Computed values

Formula; Symmetry; System; Functional; Remark; Calculated electronic band gap [eV]
L21 ZrRu₂Sn; -; (001) in-plane biaxial strain of +0.5%; PBEsol; -; 0.00
cubic Fr₂LuAgBr₆; Fm3̄m, #225; uniaxially strained by +1.5% along [110], zero transverse strain; B1WC; doubtful: the step to a band edge, which was taken from another method's bands, may not hold here; 3.98
Cs3La3Te5S; Cm; -; TM; -; 1.73
orthorhombic W₂VSi₆; C222, #21; -; LDA; -; 0.00
tetragonal YFe₂Si₂; I4/mmm, #139; -; vdW-DF3-opt2; -; 0.00
tetragonal BaPdZn₃; I4mm, #107; -; r2SCAN+SOC; -; 0.00
Ba3MoO6; C2/m; +2% biaxial strain in the (010) plane, other dimensions held; HSE06; -; 3.27
orthorhombic Fe₂NiSi; Imm2, #44; -; PBEsol; -; 0.00